Computed values

[DFT-r2SCAN] Pd3Ta2Se8 in Pbam, #55: volume = 24 Å^3/atom
[DFT-r2SCAN] Al2ZnHf in P4/mmm, #123: volume = 16 Å^3/atom